DFT results

Q: What does scalar-relativistic r²SCAN give for a two-atom system of uncharged Nb and Xe in free space (lowest electronic state found, relative to the separate atoms) (remark: not checked against measurements)?
A: The interaction energy (2.4 Å apart) is 0.941 eV, the interaction energy (2.6 Å apart) is 0.220 eV, the interaction energy (2.8 Å apart) is -0.051 eV and the interaction energy (3 Å apart) is -0.127 eV.

Q: What does scalar-relativistic MP2 give for a two-atom system of uncharged Ga and Rb in free space (lowest electronic state found, relative to the separate atoms) (remark: not checked against measurements)?
A: The interaction energy (2.6 Å apart) is 0.264 eV and the interaction energy (2.8 Å apart) is 0.004 eV.

Task: estimate the scalar-relativistic r²SCAN result for a two-atom system of uncharged Cl and Rb in free space (lowest electronic state found, relative to the separate atoms) (remark: not checked against measurements).
Answer: interaction energy (1.1 Å apart) 86.10 eV, interaction energy (1.2 Å apart) 58.20 eV, interaction energy (1.3 Å apart) 40.04 eV, interaction energy (1.4 Å apart) 28.08 eV, interaction energy (1.5 Å apart) 19.77 eV and interaction energy (1.6 Å apart) 13.27 eV

Q: What does scalar-relativistic LDA give for a two-atom system of uncharged S and Cs in free space (lowest electronic state found, relative to the separate atoms) (remark: not checked against measurements)?
A: The interaction energy (0.6 Å apart) is 918.7 eV, the interaction energy (0.7 Å apart) is 554.9 eV, the interaction energy (0.8 Å apart) is 355.4 eV, the interaction energy (0.9 Å apart) is 240.3 eV, the interaction energy (1 Å apart) is 165.0 eV and the interaction energy (1.1 Å apart) is 113.4 eV.

Task: estimate the scalar-relativistic Hartree-Fock result for an isolated pair of neutral Be and Os atoms (lowest electronic state found, relative to the separate atoms) (remark: not checked against measurements; lacks spin-orbit coupling, which matters here).
Answer: interaction energy (0.7 Å apart) 162.1 eV, interaction energy (0.8 Å apart) 97.99 eV, interaction energy (0.9 Å apart) 60.43 eV, interaction energy (1 Å apart) 37.98 eV, interaction energy (1.1 Å apart) 24.30 eV and interaction energy (1.2 Å apart) 15.90 eV

Task: estimate the scalar-relativistic LDA result for a two-atom system of uncharged Ba and Re in free space (lowest electronic state found, relative to the separate atoms) (remark: not checked against measurements).
Answer: interaction energy (0.4 Å apart) 8759.9 eV, interaction energy (0.45 Å apart) 6072.6 eV, interaction energy (0.5 Å apart) 4361.5 eV, interaction energy (0.6 Å apart) 2402.3 eV, interaction energy (0.7 Å apart) 1377.7 eV and interaction energy (0.8 Å apart) 816.0 eV

Task: estimate the scalar-relativistic PBE0 result for a two-atom system of uncharged B and In in free space (lowest electronic state found, relative to the separate atoms) (remark: not checked against measurements).
Answer: interaction energy (0.4 Å apart) 970.5 eV, interaction energy (0.45 Å apart) 717.2 eV, interaction energy (0.5 Å apart) 542.6 eV, interaction energy (0.6 Å apart) 313.6 eV, interaction energy (0.7 Å apart) 183.0 eV and interaction energy (0.8 Å apart) 110.2 eV

Q: What does scalar-relativistic CCSD(T) give for an isolated pair of neutral Ca and Os atoms (lowest electronic state found, relative to the separate atoms) (remark: not checked against measurements; lacks spin-orbit coupling, which matters here)?
A: The interaction energy (1.6 Å apart) is 7.078 eV, the interaction energy (1.8 Å apart) is 2.289 eV and the interaction energy (2.2 Å apart) is -0.371 eV.

Q: What does scalar-relativistic PBE0 give for a two-atom system of uncharged Xe and Hg in free space (lowest electronic state found, relative to the separate atoms) (remark: not checked against measurements)?
A: The interaction energy (0.9 Å apart) is 584.0 eV, the interaction energy (1 Å apart) is 371.3 eV, the interaction energy (1.1 Å apart) is 238.8 eV, the interaction energy (1.2 Å apart) is 155.9 eV, the interaction energy (1.3 Å apart) is 103.6 eV and the interaction energy (1.4 Å apart) is 70.02 eV.

Task: estimate the scalar-relativistic r²SCAN result for an isolated pair of neutral Sc and As atoms (lowest electronic state found, relative to the separate atoms) (remark: not checked against measurements).
Answer: interaction energy (0.25 Å apart) 7590.4 eV, interaction energy (0.3 Å apart) 4928.6 eV, interaction energy (0.35 Å apart) 3388.4 eV, interaction energy (0.4 Å apart) 2429.1 eV, interaction energy (0.45 Å apart) 1722.6 eV and interaction energy (0.5 Å apart) 1229.3 eV

Task: estimate the scalar-relativistic ωB97M-V result for a two-atom system of uncharged He and Tc in free space (lowest electronic state found, relative to the separate atoms) (remark: not checked against measurements).
Answer: interaction energy (2.2 Å apart) 0.481 eV, interaction energy (2.4 Å apart) 0.343 eV and interaction energy (2.6 Å apart) 0.229 eV

Task: estimate the scalar-relativistic ωB97M-V result for a two-atom system of uncharged O and Mo in free space (lowest electronic state found, relative to the separate atoms) (remark: not checked against measurements).
Answer: interaction energy (1 Å apart) 34.11 eV, interaction energy (1.1 Å apart) 16.95 eV, interaction energy (1.2 Å apart) 6.777 eV, interaction energy (1.3 Å apart) 0.749 eV, interaction energy (1.4 Å apart) -2.680 eV and interaction energy (1.5 Å apart) -4.307 eV

Task: estimate the scalar-relativistic CCSD(T) result for an isolated pair of neutral Ba and Bi atoms (lowest electronic state found, relative to the separate atoms) (remark: not checked against measurements; lacks spin-orbit coupling, which matters here).
Answer: interaction energy (2 Å apart) 10.86 eV, interaction energy (2.2 Å apart) 4.785 eV, interaction energy (2.4 Å apart) 1.602 eV, interaction energy (2.6 Å apart) 0.103 eV and interaction energy (2.8 Å apart) -0.467 eV

Q: What does scalar-relativistic PBE0 give for an isolated pair of neutral Ca and Fe atoms (lowest electronic state found, relative to the separate atoms) (remark: not checked against measurements)?
A: The interaction energy (0.2 Å apart) is 9799.9 eV, the interaction energy (0.25 Å apart) is 6092.3 eV, the interaction energy (0.3 Å apart) is 3926.5 eV, the interaction energy (0.35 Å apart) is 2626.2 eV, the interaction energy (0.4 Å apart) is 1830.3 eV and the interaction energy (0.45 Å apart) is 1327.0 eV.

Q: What does scalar-relativistic r²SCAN give for a two-atom system of uncharged K and Ti in free space (lowest electronic state found, relative to the separate atoms) (remark: not checked against measurements; r2SCAN's free Ti atom has a configuration that isn't the lowest in CCSD(T))?
A: The interaction energy (2.4 Å apart) is 0.212 eV, the interaction energy (2.6 Å apart) is -0.151 eV and the interaction energy (2.8 Å apart) is -0.379 eV.

Task: estimate the scalar-relativistic MP2 result for a two-atom system of uncharged Fe and Nb in free space (lowest electronic state found, relative to the separate atoms) (remark: not checked against measurements).
Answer: interaction energy (0.3 Å apart) 7081.4 eV, interaction energy (0.35 Å apart) 4715.0 eV, interaction energy (0.4 Å apart) 3283.0 eV, interaction energy (0.45 Å apart) 2350.9 eV, interaction energy (0.5 Å apart) 1715.8 eV and interaction energy (0.6 Å apart) 964.4 eV

Task: estimate the scalar-relativistic LDA result for an isolated pair of neutral He and As atoms (lowest electronic state found, relative to the separate atoms) (remark: not checked against measurements).
Answer: interaction energy (2.2 Å apart) 0.365 eV, interaction energy (2.4 Å apart) 0.168 eV, interaction energy (2.6 Å apart) 0.068 eV, interaction energy (2.8 Å apart) 0.019 eV and interaction energy (3 Å apart) -0.002 eV

Task: estimate the scalar-relativistic ωB97M-V result for a two-atom system of uncharged Na and Mo in free space (lowest electronic state found, relative to the separate atoms) (remark: not checked against measurements).
Answer: interaction energy (1.8 Å apart) 3.975 eV, interaction energy (2 Å apart) 1.667 eV, interaction energy (2.2 Å apart) 0.406 eV, interaction energy (2.4 Å apart) -0.294 eV and interaction energy (2.6 Å apart) -0.655 eV

Task: estimate the scalar-relativistic r²SCAN result for a two-atom system of uncharged Mn and Xe in free space (lowest electronic state found, relative to the separate atoms) (remark: not checked against measurements).
Answer: interaction energy (1.3 Å apart) 51.00 eV, interaction energy (1.4 Å apart) 34.72 eV, interaction energy (1.5 Å apart) 23.96 eV, interaction energy (1.6 Å apart) 16.76 eV, interaction energy (1.8 Å apart) 8.418 eV and interaction energy (2 Å apart) 4.205 eV

Q: What does scalar-relativistic r²SCAN give for a two-atom system of uncharged Ni and Y in free space (lowest electronic state found, relative to the separate atoms) (remark: not checked against measurements)?
A: The interaction energy (1.2 Å apart) is 36.43 eV, the interaction energy (1.3 Å apart) is 20.84 eV, the interaction energy (1.4 Å apart) is 11.25 eV, the interaction energy (1.5 Å apart) is 5.398 eV, the interaction energy (1.6 Å apart) is 1.799 eV and the interaction energy (1.8 Å apart) is -1.633 eV.

Task: estimate the scalar-relativistic Hartree-Fock result for a two-atom system of uncharged K and Sn in free space (lowest electronic state found, relative to the separate atoms) (remark: not checked against measurements).
Answer: interaction energy (2 Å apart) 6.052 eV, interaction energy (2.2 Å apart) 3.147 eV, interaction energy (2.4 Å apart) 1.289 eV, interaction energy (2.6 Å apart) 0.154 eV and interaction energy (2.8 Å apart) -0.498 eV

Task: estimate the scalar-relativistic MP2 result for a two-atom system of uncharged Na and Fe in free space (lowest electronic state found, relative to the separate atoms) (remark: not checked against measurements).
Answer: interaction energy (1.6 Å apart) 4.006 eV, interaction energy (1.8 Å apart) 1.644 eV, interaction energy (2 Å apart) 0.453 eV, interaction energy (2.2 Å apart) -0.146 eV and interaction energy (2.4 Å apart) -0.398 eV

Task: estimate the scalar-relativistic MP2 result for a two-atom system of uncharged Ge and In in free space (lowest electronic state found, relative to the separate atoms) (remark: not checked against measurements).
Answer: interaction energy (0.8 Å apart) 460.8 eV, interaction energy (0.9 Å apart) 285.5 eV, interaction energy (1 Å apart) 175.4 eV, interaction energy (1.1 Å apart) 108.5 eV, interaction energy (1.2 Å apart) 68.06 eV and interaction energy (1.3 Å apart) 43.22 eV

Q: What does scalar-relativistic ωB97M-V give for a two-atom system of uncharged H and Fe in free space (lowest electronic state found, relative to the separate atoms) (remark: not checked against measurements)?
A: The interaction energy (0.6 Å apart) is 33.36 eV, the interaction energy (0.7 Å apart) is 18.76 eV, the interaction energy (0.8 Å apart) is 10.45 eV, the interaction energy (0.9 Å apart) is 5.417 eV, the interaction energy (1 Å apart) is 2.286 eV and the interaction energy (1.1 Å apart) is 0.338 eV.

Task: estimate the scalar-relativistic MP2 result for a two-atom system of uncharged C and Sr in free space (lowest electronic state found, relative to the separate atoms) (remark: not checked against measurements).
Answer: interaction energy (0.4 Å apart) 954.4 eV, interaction energy (0.45 Å apart) 691.8 eV, interaction energy (0.5 Å apart) 514.2 eV, interaction energy (0.6 Å apart) 302.4 eV, interaction energy (0.7 Å apart) 185.4 eV and interaction energy (0.8 Å apart) 113.5 eV

Task: estimate the scalar-relativistic PBE0 result for a two-atom system of uncharged B and Te in free space (lowest electronic state found, relative to the separate atoms) (remark: not checked against measurements).
Answer: interaction energy (1 Å apart) 52.71 eV, interaction energy (1.1 Å apart) 33.81 eV, interaction energy (1.2 Å apart) 20.67 eV, interaction energy (1.3 Å apart) 11.54 eV, interaction energy (1.4 Å apart) 5.331 eV and interaction energy (1.5 Å apart) 1.236 eV

Task: estimate the scalar-relativistic r²SCAN result for a two-atom system of uncharged H and Ni in free space (lowest electronic state found, relative to the separate atoms) (remark: not checked against measurements).
Answer: interaction energy (0.6 Å apart) 30.16 eV, interaction energy (0.7 Å apart) 16.03 eV, interaction energy (0.8 Å apart) 8.014 eV, interaction energy (0.9 Å apart) 3.249 eV, interaction energy (1 Å apart) 0.383 eV and interaction energy (1.1 Å apart) -1.312 eV

Task: estimate the scalar-relativistic LDA result for a two-atom system of uncharged Tc and Pt in free space (lowest electronic state found, relative to the separate atoms) (remark: not checked against measurements; lacks spin-orbit coupling, which matters here).
Answer: interaction energy (1.8 Å apart) -1.154 eV, interaction energy (2 Å apart) -4.706 eV and interaction energy (2.2 Å apart) -5.607 eV

Q: What does scalar-relativistic MP2 give for a two-atom system of uncharged Co and W in free space (lowest electronic state found, relative to the separate atoms) (remark: not checked against measurements; lacks spin-orbit coupling, which matters here; less sure, as one determinant describes the pair poorly)?
A: The interaction energy (2 Å apart) is -0.468 eV.

Q: What does scalar-relativistic PBE0 give for a two-atom system of uncharged Ge and La in free space (lowest electronic state found, relative to the separate atoms) (remark: not checked against measurements)?
A: The interaction energy (2.2 Å apart) is -1.796 eV and the interaction energy (2.4 Å apart) is -2.572 eV.

Q: What does scalar-relativistic LDA give for a two-atom system of uncharged B and Ti in free space (lowest electronic state found, relative to the separate atoms) (remark: not checked against measurements)?
A: The interaction energy (1.4 Å apart) is -1.188 eV, the interaction energy (1.5 Å apart) is -2.271 eV and the interaction energy (1.6 Å apart) is -2.855 eV.

Q: What does scalar-relativistic CCSD(T) give for a two-atom system of uncharged H and Ru in free space (lowest electronic state found, relative to the separate atoms) (remark: not checked against measurements)?
A: The interaction energy (0.6 Å apart) is 58.63 eV, the interaction energy (0.7 Å apart) is 32.41 eV, the interaction energy (0.8 Å apart) is 17.82 eV, the interaction energy (0.9 Å apart) is 9.330 eV, the interaction energy (1 Å apart) is 4.223 eV and the interaction energy (1.1 Å apart) is 1.111 eV.